Calculated properties

Formula & Space group & Case & Functional & Remark & Result \\
\hline
YAl2 & P6/mmm & +2% biaxial strain in the (0001) plane, other dimensions held & MS-B86bl & doubtful & energy difference ΔE with respect to the unstrained lattice 10.18 meV per atom \\
SrCaYAgSe$_4$ & P2/m, monoclinic & +1.6% biaxial strain in the (001) plane & MACE-MPA-0 (machine-learned potential) & - & energy difference ΔE with respect to the unstrained lattice 3.537 meV per atom; average in-plane normal stress (+ tensile, − compressive) 1.306 GPa \\
Mn$_2$Fe$_2$HfZrSi$_4$ & C222, orthorhombic & +3.6% shear strain between [010] and [001] & SevenNet-0 (machine-learned potential) & doubtful: it relaxed to a cell whose proportions differ from the given one's by over 8% & energy difference ΔE with respect to the unstrained lattice 3.412 meV per atom; shear component of the stress tensor 2.184 GPa \\
ScInS2 & R-3m & -1.5% biaxial strain in the (0001) plane & GGA-PBEsol & - & energy difference ΔE with respect to the unstrained lattice 3.640 meV per atom; average in-plane normal stress (+ tensile, − compressive) -1.725 GPa \\